Crystal; System; Functional; Remark; Minimum log10 ratio of the uptake rate on Cu(111) to that on SiO2 at 150 °C; Minimum log10 ratio of the uptake rate on Cu(111) to that on SiO2 at 250 °C; Minimum log10 ratio of the uptake rate on Cu(111) to that on SiO2 at 350 °C; Upper limit of log10 of the uptake rate on Cu(111) over that on SiO2 at 150 °C; Upper limit of log10 of the uptake rate on Cu(111) over that on SiO2 at 250 °C; Upper limit of log10 of the uptake rate on Cu(111) over that on SiO2 at 350 °C
bare Cu(111) vs. a-SiO2 (4.1 OH/nm²); "initial uptake of HfCl4 after the inhibitor trimethoxy(phenyl)silane (100 Pa; a layer with a one-molecule gap in each cell wherever it stays), 10 Pa precursor partial pressure"; transition-state theory on rev-vdW-DF2//r²SCAN+rVV10 (no better than guessing on published processes); "this method missed its lab check on sticking probabilities; first steps on ideal surfaces, not a film's selectivity; one patch of a glass that a learned potential made; the limits are for a further step that takes 1 s or no time; the slab has a lower form; this approach missed its lab check on selectivity"; -8.7; -9.8; -10.1; 0.1; 0.4; 0.9